Computed values

Q: What does r2SCAN+D3(BJ)-ATM give for AuPO4 [C2/c]?
A: The volume is 13.8 Å³ per atom.

Q: What does PBEsol+U give for CdMg3Se3Te [R3m]?
A: The volume is 28.3 Å³ per atom.

Q: What does SOGGA give for NbPdS2 [R-3m]?
A: The volume is 16.8 Å³ per atom.

Q: What does r2SCAN+SOC give for W3MoN4 [Pm]?
A: The volume is 11.7 Å³ per atom.

Q: What does LDA give for Ag2HgCl3I [P1]?
A: The volume is 27.6 Å³ per atom.

Q: What does PET-OMAD-S (machine-learned potential) give for YInGe2O7 [C2] ((001)-plane biaxial strain: +1%)?
A: The volume is 13.5 Å³ per atom.

Q: What does PBEsol give for Sc3ZnAl2 [P4/mmm] ((110)-plane biaxial strain: +1.5%)?
A: The volume is 19.0 Å³ per atom.

Q: What does r2SCAN+D3(BJ) give for KGaGeSe2S2 [C2]?
A: The volume is 27.0 Å³ per atom.

Q: What does r2SCAN+SOC give for In4GaP4Sb [Imm2] (6 GPa)?
A: The volume is 24.3 Å³ per atom.

Task: estimate the PET-OMat-S (machine-learned potential) result for B2NP [P-4m2] (uniaxially strained by -2% along [001]).
Answer: volume 8.7 Å³ per atom

Q: What does PBEsol give for Lu2Hf2O5Se2 [I4/mmm]?
A: The volume is 16.5 Å³ per atom.

Q: What does optB88-vdW give for LaRu2Si2B [P4/mmm]?
A: The volume is 16.0 Å³ per atom.